crystal	space group	case	method	result
Si1 Ta1 Ti1	P-62m, no. 189	-	r2SCAN+rVV10	formation energy per atom -0.67 eV atom⁻¹
3R-YCuO2	-	+2.4% biaxial strain in the (0001) plane	DFT (PBEsol)	E_strained − E_unstrained 9.734 meV per atom; average in-plane stress (tensile positive) 4.375 GPa